Computed values

Formula & Symmetry & Method & ΔE$_{mix}$ vs. P63mc InN and P63mc InP [meV per atom] \\
\hline
In$_4$N$_3$P & P6$_3$mc, hexagonal & MACE-MPA-0+D3(BJ) (machine-learned potential) & 45.91 \\